Calculated properties

Calculations on the reaction ethanedithiol → S* + C2H4* + S* + H* + H* (in which further bonds part too; ethanedithiol = 1,2-ethanedithiol) on bare W(110) surface (slab cell with a surface area of 1.13 nm²) with r2SCAN+rVV10 (remark: other bonds change too; the saddle covers only part of the step; the saddle may be that of another motion) yield a Bader charge of the reacting W atom at the transition state of 0.14 e, a Bader charge of the reacting C atom at the transition state of -0.06 e and a Bader charge of the reacting S atom at the transition state of -0.27 e.